PBE0-D3(BJ) run on gas-phase reaction Mo(OiPr)6 + H2O → Mo(OH)(OiPr)5 + iPrOH (remark: not checked against measurements; the barrier from the reactants' complex may be much higher) finished: ΔH^‡ at 298 K for one step, referenced to isolated reactants = 70.4 kJ/mol, S(TS) − ΣS(separated reactants) at 298 K and 1 bar, one step = -190 J/(mol K)
ωB97M(2)//PBE0-D3(BJ) run on the gas-phase reaction Ti(MeCp)Et3 → Ti(MeCp)HEt2 + C2H4 (remark: not checked against measurements) finished: single-step barrier height in enthalpy at 298 K = 128.1 kJ/mol
PBE0-D3(BJ) run on gas-phase reaction SiH3(CH2Ph) → SiH2 + toluene (remark: the same calculation in ωB97M-V missed its lab check) finished: single-step barrier height in enthalpy at 298 K = 273.4 kJ/mol, entropy of activation at 298 K and 1 bar (one step) = 9 J/(mol K)
optB88-vdW//PBE0-D3(BJ) run on gas-phase reaction Rh(EtCp)(cod) → Rh(CH3)(cod) + cyclo[C(CH2)CHCHCHCH], cod: 1,5-cyclooctadiene (remark: the same calculation in ωB97M-V missed its lab check on main-group barriers; the saddle lies below the separated products; a bond opens before this saddle, over an unknown barrier) finished: activation enthalpy of an individual reaction step at 298 K = 241.3 kJ/mol
ωB97M-V//PBE0-D3(BJ) run on the gas-phase reaction Si(nPr)Cl3 + H2O → Si(nPr)Cl2(OH) + HCl (remark: not checked against measurements; the barrier from the reactants' complex may be much higher) finished: ΔH^‡ at 298 K for one step, referenced to isolated reactants = 72.6 kJ/mol, one-step Gibbs free energy barrier at 298 K and 1 bar relative to the separated reactants = 120 kJ/mol, one-step Gibbs free energy barrier at 500 K and 1 bar relative to the separated reactants = 153 kJ/mol, one-step Gibbs free energy barrier at 700 K and 1 bar relative to the separated reactants = 185 kJ/mol
CCSD(T)//PBE0-D3(BJ) run on the gas-phase reaction AlH3(NMe3) + NH3 → AlH2(NH2)(NMe3) + H2 (remark: not checked against measurements; the barrier from the reactants' complex may be much higher) finished: ΔH^‡ at 298 K for one step, referenced to isolated reactants = 76.1 kJ/mol
PBE0-D3(BJ) run on gas-phase reaction V(OEt)4 → V(OH)(OEt)3 + C2H4 (remark: not checked against measurements) finished: single-step barrier height in enthalpy at 298 K = 252.5 kJ/mol, entropy of activation at 298 K and 1 bar (one step) = 4 J/(mol K)
ωB97M(2)//PBE0-D3(BJ) run on gas-phase reaction IrCl(CO)2 + H2 → IrH(CO)2 + HCl (remark: not checked against measurements; the saddle lies below the separated products; oxidative addition wasn't searched) finished: ΔH^‡ at 298 K for one step, referenced to isolated reactants = 35.7 kJ/mol
PBE0-D3(BJ)//ωB97X-D3(BJ) run on gas-phase reaction Hf(CH3)2Cp2 + Si(OH)(NH2)3 → Hf(OSi(NH2)3)(CH3)2Cp + CpH, second reactant: a molecular model of a silanol on nitride; surface modeled: silicon nitride (remark: not checked against measurements; part of the path wasn't followed, so the barrier may be higher) finished: Δ‡H at 298 K (singlet PES, referenced to separated reactants) = 54.6 kJ/mol
PW6B95-D3(BJ)//ωB97X-D3(BJ) run on gas-phase oxidative addition Ru(Me-amd)2(CO) + NH3 → RuH(Me-amd)2(NH2)(CO), Me-amd: N,N'-dimethylacetamidinate (remark: the same calculation in ωB97M-V missed its lab check on activation energies) finished: Δ‡H at 298 K (singlet PES, referenced to separated reactants) = 95.7 kJ/mol
ωB97M-V//PBE0-D3(BJ) run on gas-phase reaction Ir(hfac)(C2H4)2 + H2 → IrH(C2H4)2 + Hhfac, hfac: hexafluoroacetylacetonato (remark: not checked against measurements; the saddle lies below the separated products; oxidative addition wasn't searched) finished: ΔH^‡ at 298 K for one step, referenced to isolated reactants = 109.5 kJ/mol, one-step Gibbs free energy barrier at 298 K and 1 bar relative to the separated reactants = 140 kJ/mol, one-step Gibbs free energy barrier at 500 K and 1 bar relative to the separated reactants = 162 kJ/mol, one-step Gibbs free energy barrier at 700 K and 1 bar relative to the separated reactants = 185 kJ/mol
PBE0-D3(BJ)//ωB97X-D3(BJ) run on gas-phase reaction Si(CH3)2(N(CH3)2)2 + B(OH)(OSiH3)2 → Si(CH3)2(N(CH3)2)(OB(OSiH3)2) + HN(CH3)2, second reactant: a molecular model of boron's hydroxyl; surface modeled: silica (remark: not checked against measurements; part of the path wasn't followed, so the barrier may be higher) finished: Δ‡H at 298 K (singlet PES, referenced to separated reactants) = 45.8 kJ/mol
CCSD(T)//ωB97X-D3(BJ) run on the gas-phase addition MoOCl3 + NH3 → Mo(NH2)(OH)Cl3 (remark: not checked against measurements; its basis overbinds saddles with such heavy atoms, so the barrier is probably too low) finished: H(TS) − H(separated reactants) at 298 K on the doublet (S = 1/2) surface = 105.8 kJ/mol
ωB97M-V//ωB97X-D3(BJ) run on gas-phase protolysis Ir(EtCp)(cod) + N2H4 → Ir(NH2NH)(cod) + EtCpH, EtCpH: 1-ethylcyclopentadiene, cod: 1,5-cyclooctadiene (remark: this method missed its lab check on activation energies; the saddle lies below the separated products) finished: Δ‡H at 298 K (singlet PES, referenced to separated reactants) = 136.6 kJ/mol
ωB97M-V//ωB97X-D3(BJ) run on H + AlH(CH3)2 → H2 + Al(CH3)2 (abstraction, gas phase) (remark: this method missed its lab check on activation energies) finished: H(TS) − H(separated reactants) at 298 K on the doublet (S = 1/2) surface = -36.5 kJ/mol
PBE0-D3(BJ)//ωB97X-D3(BJ) run on TaCl5 + CH3OH → Ta(CH3O)Cl4 + HCl (gas-phase protonolysis) (remark: the same calculation in ωB97M-V missed its lab check on activation energies) finished: Δ‡H at 298 K (singlet PES, referenced to separated reactants) = -12.7 kJ/mol